Calculations on Cs2Co2PaO6 [P2_1/m, No. 11] with r²SCAN+U yield an E_form of -2.20 eV atom⁻¹. Calculations on NbPd2Au2 [C2/m, No. 12] with r²SCAN yield a DOS at E_F with SOC of 0.36 per eV per atom.